Computed values

C vacancy near the SiO$_{2}$/4H-SiC(1-100) interface, on the 4H-SiC side, 5.6 Å from interface 2, site with 4 Si nearest neighbors | HSE (remark: one site in one model; this method missed its lab check) | transition level above valence band of amorphous SiO2 (+1/0) 4.17 eV | transition level below conduction band of amorphous SiO2 (+1/0) 3.30 eV | transition level above valence band of 4H-SiC (0/-1) 2.65 eV | transition level below conduction band of 4H-SiC (0/-1) 0.49 eV | transition level above valence band of amorphous SiO2 (0/-1) 5.14 eV | transition level below conduction band of amorphous SiO2 (0/-1) 2.34 eV